Formula, Case, Theory, Remark, "Change in the mean binding-energy difference O 1s less In 3d (relative to crystalline In2O3, highest of 8 quenched samples) [eV]", Spread (1 SD) of the change in the mean O 1s − In 3d core-level binding energy separation among 8 quenched structures [eV], "Change in the mean binding-energy difference O 1s less Zn 2p (relative to crystalline ZnO, mean over 8 quenched samples) [eV]", "Change in the mean binding-energy difference O 1s less Zn 2p (relative to crystalline ZnO, lowest of 8 quenched samples) [eV]", "Change in the mean binding-energy difference O 1s less Zn 2p (relative to crystalline ZnO, highest of 8 quenched samples) [eV]", Spread (1 SD) of the change in the mean O 1s − Zn 2p core-level binding energy separation among 8 quenched structures [eV]
amorphous InGaZnO4, no defects introduced, r2SCAN ΔSCF, such values missed their lab check; a learned potential made the glass, 0.22, 0.07, -0.35, -0.53, -0.26, 0.1